First-principles data

When MoRuScTc (#216) is calculated with r²SCAN, the volume is 15.4 Å³/atom.
We ran r²SCAN on Be5CaN4 (#82) and found that its net spin moment is 0.00 Bohr magnetons per atom.
We ran r²SCAN on Dy4Ir7Sn6 (I4mm) and found that its volume is 20.4 Å³/atom.
When Ba2CoFeO5 (#28) is calculated with r²SCAN, the density is 6.03 g/cm³, the atomisation energy per atom is 5.21 eV atom⁻¹ and the Fermi-level density of states is 0.151 per eV per atom.